PBE+D3(BJ) run on Mg2SiGeO6 (Cm) finished: hole eff. mass (directional harmonic avg.) = 2.797 m_e
PBE+D3(BJ) run on beta-PbO (Pbcm), sheet, 1 layer finished: hole eff. mass (directional harmonic avg.) = 1.386 m_e
PBE+rVV10L run on In₃AlGa₂Se₆ (indium aluminum gallium selenide), two-dimensional structure finished: hole eff. mass (directional harmonic avg.) = 2.732 m_e
r2SCAN+D3(BJ)-ATM run on ordered SnS₀.₂₅Se₁.₇₅ (No. 6) (remark: doubtful: the k-points may have missed a band edge, or a crossing of bands) finished: hole eff. mass (directional harmonic avg.) = 0.469 m_e